* zincite (ZnO): HSE06@PBE computed band gap 2.57 eV [experiment: band gap = 3.2 eV (bulk)]
* Pt2PdNiSi4 [Pm, #6], biaxially strained by +0.75% in the (001) plane: PW91 computed band gap 0.00 eV
* Al3BN4 [Pm, #6], at p = 4 GPa: HSE06@PBE computed band gap 5.68 eV
* KH [Fm-3m]: GW (G0W0 from PBE) computed band gap 5.95 eV
* TlBiI4 [Cmmm, #65]: HSE06@PBE computed band gap 1.41 eV
* H3TeCCl3 [P2_1/c, #14], +2% uniaxial strain parallel to [010]: rev-vdW-DF2 computed band gap 2.85 eV
* BaPbZr2O6 [I4mm, #107], biaxially strained by +1.6% in the (001) plane: PBE0@PBE (remark: doubtful: the k-points may have missed a band edge, or a crossing of bands) computed band gap 5.86 eV
* BeCd4Zn3Se8 [Pm, #6]: DFT (PBE) computed band gap 1.06 eV